Simulation summary

[r2SCAN+rVV10] α-cristobalite SiO2(101) with 2.4 OSiMe3 and 2.4 OH per nm², reaction O-H* + SiMe3(NMe2) → O-SiMe3* + HNMe2 (first ligand exchange), 1.63 nm² surface cell (remark: not checked against measurements): ΔE_ads before reaction (negative if bound) = -0.52 eV, reaction energy with both reactants and products at infinite separation = -0.80 eV, pre-desorption reaction energy, from separated reactants to adsorbed products = -1.08 eV, energy of desorption of the gaseous product = 0.28 eV
[HSE06-D3(BJ)//r2SCAN+rVV10] H-terminated Si(001)-(2×1) with one subsurface P atom directly below the reaction site, reaction BH3(g) + H* → BH2* + H2(g) (exchange with a surface group; the two bonds swap partners) at a surface Si atom, 2.36 nm² surface cell (remark: not checked against measurements; its electronic state is in doubt): ΔE_ads before reaction (negative if bound) = -0.96 eV, reaction energy with both reactants and products at infinite separation = -0.18 eV
[RPBE//r2SCAN+rVV10] 5-fold site of α-AlF3(01-12), ligand transfer F* + GeCl4 → Cl* + GeFCl3, which hands Cl to a top Al atom (originally bonded to 5 F), 1.92 nm² surface cell (remark: not checked against measurements): adsorption energy of the reactant in the initial state, negative when bound = 0.33 eV, energy of the adsorbed product state with respect to the separated reactants = 0.90 eV
[rev-vdW-DF2//r2SCAN+rVV10] clean a-HfO2, etch step HBr(g) → Br (on 1 Hf) + H (on 1 O) (HBr splitting its H-Br bond, starting over Hf and O), 1.19 nm² surface cell (remark: not checked against measurements; one patch of a glass that a learned potential made): adsorption energy of the reactant in the initial state, negative when bound = -0.35 eV, ΔE from the separated reactants to the product = -1.96 eV
[rev-vdW-DF2//r2SCAN+rVV10] Si(100)-(2×1), with one F on each dimer atom, etch step F2(g) → F (on a further Si and a further Si) + F (on a further Si), with the surface's Si-Si parted (the first reaction of F2 near the Si-Si back bond of (*Si)SiF3; once the site has reacted with 2 F2; Ge in place of one of the site's Si neighbours), 1.18 nm² cell (remark: not checked against measurements): adsorption energy of the reactant in the initial state, negative when bound = -0.10 eV
[rev-vdW-DF2//r2SCAN+rVV10] β-Si3N4(0001) with 6.0 NH2 and 6.0 NH per nm², reaction N-Si(SiCl3)Cl2* + H → N-Si(SiCl3)Cl* + HCl (ligand's removal by a hydrogen atom; following N-H* + Si2Cl6 → N-Si(SiCl3)Cl2* + HCl; the grafted Si is bonded to one NH of the surface; SiCl3 = trichlorosilyl), 1.50 nm² cell (remark: not checked against measurements): ΔE_ads before reaction (negative if bound) = -0.12 eV, reaction energy with both reactants and products at infinite separation = -0.13 eV, pre-desorption reaction energy, from separated reactants to adsorbed products = -0.26 eV, energy of desorption of the gaseous product = 0.14 eV
[RPBE//r2SCAN+rVV10] clean GaAs(001) β2(2×4), reaction Al(CH3)3(g) → Al(CH3)2* + CH3* (dissociative adsorption) at the two atoms of one dimer (bare As and bare As), dimer in the top layer, surface cell of 2.55 nm² (remark: not checked against measurements): ΔE_ads before reaction (negative if bound) = -0.07 eV, ΔE_rxn from the separated reactants to the product = -0.26 eV
[ωB97M-V//r2SCAN+rVV10] Si0.5Ge0.5(100)-(2×1), with one H on each dimer atom, etch step (*Si)SiF3 + HF(g) → *SiH + SiF4(g) (HF breaking the last Si-Si back bond; once the site has reacted with 2 HF), initial bond lengths of one Si at the site: Si–F 1.58, 1.59 and 1.59 Å, Si–Si 2.33 Å, 1.22 nm² surface cell (remark: not checked against measurements; one random arrangement of the alloy): adsorption energy of the reactant in the initial state, negative when bound = -0.28 eV, energy of the separated products relative to the separated reactants = -1.50 eV, energy of the adsorbed product state with respect to the separated reactants = -1.80 eV, ΔE_des of the gaseous product = 0.30 eV
[HSE06-D3(BJ)//r2SCAN+rVV10] Ge(111) surface with each topmost Ge atom bonded to one H atom, etch step (*Ge)3GeH + HBr(g) → (*Ge)3GeBr + H2(g) (HBr replacing H), 1.25 nm² surface cell (remark: not checked against measurements): energy of adsorption before reaction (negative = favourable) = -0.21 eV, E_rxn (non-interacting products minus non-interacting reactants) = -0.94 eV, energy change on forming the adsorbed products from the separated reactants = -1.00 eV, desorption energy E_des of the volatile product = 0.06 eV
[HSE06-D3(BJ)//r2SCAN+rVV10] pristine AlN(10-10), etch step *NH + HCl(g) → Cl (on 1 Al) + *NH-H (HCl splitting its H-Cl bond; once the site has reacted with 1 HCl), 0.93 nm² surface cell (remark: not checked against measurements): energy of adsorption before reaction (negative = favourable) = -0.63 eV, reaction energy ΔEr (product relative to isolated reactants) = -2.37 eV
[rev-vdW-DF2//r2SCAN+rVV10] hydroxyl-covered α-Al2O3(0001) surface bearing 15.3 bridging OH groups nm⁻², reaction O-H* + ZrCp(NMe2)3 → O-Zr(C5H5)(NMe2)2* + HNMe2 (first ligand exchange), 1.37 nm² surface cell (remark: not checked against measurements): ΔE_ads before reaction (negative if bound) = -0.86 eV, reaction energy with both reactants and products at infinite separation = -0.57 eV, ΔE_rxn from the separated reactants to the separated products, at the most favourable site found = -1.09 eV, pre-desorption reaction energy, from separated reactants to adsorbed products = -0.13 eV
[HSE06-D3(BJ)//r2SCAN+rVV10] H-covered 4H-SiC(000-1), reaction SiH2Cl2(g) + H* → SiH2Cl* + HCl(g) (exchange with a surface group; the two bonds swap partners) at a surface C atom, 0.98 nm² cell (remark: not checked against measurements): pre-reaction adsorption energy (negative = energetically favorable) = -0.42 eV, E_rxn (non-interacting reactants to non-interacting products) = 0.28 eV, pre-desorption reaction energy E_rxn (vs. separated reactants) = -0.03 eV, volatile by-product desorption energy = 0.32 eV
[HSE06-D3(BJ)//r2SCAN+rVV10] (111) surface of diamond covered with hydrogen except at the reaction site, reaction C2H4(g) → C2H4* (addition to dangling bonds; one C atom bonds to the bare site) at a bare C atom, H on an adjacent C, 0.88 nm² surface cell (remark: not checked against measurements): ΔE_ads before reaction (negative if bound) = -0.21 eV, ΔE_rxn from the separated reactants to the product = -0.68 eV
[r2SCAN+rVV10] bare InP(110), etch step NF3(g) → F (on 1 In) + NF2 (on 1 P) (NF3 breaking its N-F bond), 1.47 nm² cell (remark: not checked against measurements): adsorption energy of the reactant in the initial state, negative when bound = -0.27 eV, ΔE from the separated reactants to the product = -2.16 eV
[HSE06-D3(BJ)//r2SCAN+rVV10] otherwise H-covered Si(001)-2×1, with one Sb atom just under the site, reaction Ge2H6(g) → GeH3* + GeH3* (dissociative adsorption) at the two atoms of one dimer (bare Si and bare Si), 2.36 nm² cell (remark: not checked against measurements): ΔE_ads before reaction (negative if bound) = -0.64 eV, ΔE_rxn from the separated reactants to the product = -1.80 eV
[HSE06-D3(BJ)//r2SCAN+rVV10] bare GaP(001)(2×4) mixed-dimer surface, reaction SiH4(g) → SiH3* + H* (dissociative adsorption; SiH3 goes to the P atom and H to the Ga atom) at the two atoms of one dimer (bare Ga and bare P), 2.36 nm² surface cell (remark: not checked against measurements): ΔE_ads before reaction (negative if bound) = -0.30 eV, ΔE_rxn from the separated reactants to the product = -1.03 eV